Simulation summary

## C₁₈H₁₂N₄ (P-1), pressurized to 2 GPa
DFT (LDA) results
hole mass (harmonic mean over directions): 0.583 m_e